Calculated properties

At the DFT-HSE06 level, substitutional La on the Hf site complexed with substitutional Si on the Hf site in o-hafnium oxide (space group Pca21) (remark: the host may rearrange around La_Hf–Si_Hf(+2); another spin is within 0.1 eV) shows a total magnetic moment in charge state +2 of 1 μ_B.

At the DFT-HSE06 level, substitutional Zr on the Al site complexed with a H interstitial defect in corundum (alumina) shows a total magnetic moment in charge state +2 of 0 μ_B, a total magnetic moment in charge state 0 of 0 μ_B, a total magnetic moment in charge state -1 of 1 μ_B and a total magnetic moment in charge state -2 of 2 μ_B.

According to DFT-HSE06, substitutional F on the O site complexed with substitutional N on the O site in baddeleyite (zirconia) (remark: F_O–N_O(+6) may not be converged) has a total magnetic moment in charge state +6 of 0 μ_B.